Within HSE06 hybrid DFT, a neutral Cu-site vacancy (next to 4 Co, 6 Cu and 2 Pt) in Cu<sub>5</sub>PtCo<sub>2</sub> in Cmmm (32-atom supercell, elemental reference states) (remark: doubtful: it includes the strain energy of another functional's geometry) is found to have a formation enthalpy of 1.04 eV. A sheet of SiP was studied in r2SCAN+D3(BJ), where its E<sub>vac</sub> − E<sub>CBM</sub> equals 4.14 eV. chalcopyrite cadmium germanium arsenide was studied in HSE06 hybrid DFT, where its theoretical widest gap in the density of states around E<sub>F</sub> equals 0.550 eV and its theoretical occupied-unoccupied gap equals 0.550 eV. When it is measured, the band gap is 0.54 eV (298 K). Within HSE06 hybrid DFT, In<sub>3</sub>Ni<sub>2</sub> in P-3m1 is found to have a near-Fermi-level density of states (DOS, window half-width ≈ 0.4 eV) of 0.270 states/eV per atom. Within r2SCAN meta-GGA, the AlIn<sub>2</sub>Sb<sub>3</sub>(100) surface in Pmmn (10.0-Å-thick slab) is found to have an electron work function of 4.27 eV. Within r2SCAN meta-GGA, an Au-on-Cu substitution in CuIrBa<sub>2</sub> in R3m (sublattice concentration 1/7) is found to have a near-Fermi-level density of states (DOS, window half-width ≈ 0.4 eV) of 0.649 states/eV per atom. Within TM, VW4Ge2Si8 in Fmm2 is found to have a near-Fermi-level density of states (DOS, window half-width ≈ 0.4 eV) of 0.240 states/eV per atom. Within DFT (PBEsol), an As-on-S substitution (site 1 of 3) in monoclinic gallium(III) sulfide (sublattice concentration 1/24) is found to have a net magnetic moment of the simulation cell (spin only) of 0.988 Bohr magnetons and a largest atomic spin magnetic moment of 0.194 Bohr magnetons.